hafnium(IV) oxide [Pbca], (001) surface, 15.2 Å thin film by DFT-r2SCAN -> γ_surf 1.86 J m⁻²
Ge3Sn3N8 [C2], neutral N vacancy (VN) (site 3 of 4), supercell size: 28 atoms, reference: pure elements by DFT-r2SCAN (remark: doubtful: it includes the strain energy of another functional's geometry) -> defect formation energy 2.02 eV
BC8, sheet, closely spaced dopants by Tersoff (force field) -> pair interaction energy E_int (negative values indicate attraction) 1.397 eV
CuAg3Cl4 [P-43m] by DFT-PBE -> ΔHf -0.45 eV per atom
ThBiSe [P4/nmm], (100) surface, 10.8 Å film by DFT-PBEsol -> γ_surf 0.63 J m⁻²
Fe3Ge [Pm-3m], (111) surface, 10.5 Å thin film by DFT-PBE -> γ_surf 1.51 J m⁻²
Y2Te2Se, Te-site As (AsTe) in a sheet, on 1 of 14 sublattice sites by DFT-PBEsol (remark: doubtful: the moment doesn't fit the electron count, so bands are partly filled on this k-mesh) -> total magnetization of the cell 0.512 μB, largest local magnetic moment (spin contribution) 0.079 μB
hafnium zirconate [P21], O-site N (NO) (site 2 of 4), dopant: N, 12.5% by DFT-PBEsol -> a-axis lattice constant 5.159 Å, unit-cell parameter b 5.200 Å, c lattice constant 5.265 Å, average distance from the dopant site to its 3 nearest neighbors 2.134 Å, relative change in mean atomic volume 1.120 %
Ga3Al3As3SbP2 [P31m], Ga-site Sn (SnGa), on 1 of 9 sublattice sites by DFT-PBEsol (remark: doubtful) -> substitutional energy 1.23 eV
hafnium titanate [I41md] by CHGNet 0.3.0 (machine-learned potential) (remark: doubtful: the cell and its end members may not have kept one structure) -> energy relative to the composition-weighted average of TiO2 and HfO2 in their P42/mnm forms 13.46 meV atom⁻¹
PbBiFeTiO6 [Imm2] by DFT-PBEsol -> average volume per atom 13.1 Å³/atom
diamond cubic elemental silicon [Fd-3m], (001) surface, d_slab = 6.8 Å, hydrogen termination by DFT-HSE06 -> electron affinity 3.34 eV